Simulation summary

## LiAg8 (P-3m1)
r²SCAN results
D_calc: 9.413 g/cc
mean nearest-neighbour (NN) spacing: 2.852 Å
a-axis lattice constant: 2.906 Å
cell parameter along the c axis: 20.99 Å
⟨d⟩ from the Li site to its 12 NNs: 2.839 Å

## ordered Ba0.25Sr0.5Ca0.25S (Cmmm), (001) plane strained biaxially by -1%
GGA-PBEsol results
computed energy gap: 2.01 eV

## ordered W0.75Mo0.25S1.5Se0.5 (P3m1)
GFN1-xTB (tight binding) results
K_0: 59 GPa

## AlGaBSb3 (Cm), P1 ordering, 57% unlike pairs
r²SCAN results
total energy with respect to the Cm-ordered phase: 25.25 meV atom⁻¹

## ordered Mg0.25Zn0.75S (P3m1)
vdW-DF-cx results
electron effective mass: 0.18 m_0

## C6H9N3S2 (P21), at 0.5 GPa
DD-RSH-CAM results
computed smallest direct gap: 4.080 eV

## MoSnSSe3 (Cm)
rev-vdW-DF2 results
average DOS within approximately ±0.2 eV of the Fermi level: 0.423 states/eV per atom

## FeCo4AgGa2 (P4/mmm)
r²SCAN results
magnetization M: 0.99 Bohr magnetons per atom

## ZnSr4 (I4/mmm), (100) plane strained biaxially by -1.2%
r²SCAN results
cell volume per atom: 43.7 A^3/atom

## LiNbO3-type SnZnO3
BEEF-vdW results
electron effective mass: 0.17 m_0

## ordered MgBe2Se1.5Te1.5 (P3m1)
PET-OMat-S (machine-learned potential) results
remark: without LO-TO splitting
maximum zone-center phonon frequency (no LO-TO splitting): 532 1/cm

## Y4HfSi3O14 (R-3m)
GGA-PBEsol results
E_f: -3.30 eV atom⁻¹